Computed values

compound  symmetry  method  calculated band gap [eV]
trigonal intermetallic Ti2Au4Cd3  No. 164  LAK  0.00
trigonal Cd3S2Te  No. 164  HSE06  0.00